Computed values

Within PBEsol on r2SCAN+rVV10 geometries, an unsupported (010) nanosheet comprising 5 cationic layers of orthorhombic Pca21-Hf0.5Zr0.5O2 (polar axis c, Hf and Zr in alternate planes, bare) (remark: not checked against measurements; it may have no barrier to the lower form; only metastable) is found to have a surface energy γ (mean of both faces) of 1.87 J m-2, a relative energy with the bulk monoclinic (P21/c) phase set to zero of 674.6 meV per cation and an absolute electrostatic potential energy difference between the vacuum regions on either side of the slab of 0.19 eV.
a free-standing (110) film of 6 cation layers cut from non-polar orthorhombic (Pbcn) ZrO2 (indexed on a 5.0 × 5.6 × 5.2 Å cell, bare, held to its symmetry) was studied in LDA on r2SCAN+rVV10 geometries (remark: not checked against measurements; the Pbcn crystal isn't quite a minimum; keeps its phase only while its symmetry is held), where its surface energy γ (mean of both faces) equals 1.55 J m-2, its relative energy with the bulk monoclinic (P21/c) phase set to zero equals 513.4 meV per cation and its absolute electrostatic potential energy difference between the vacuum regions on either side of the slab equals 0.00 eV.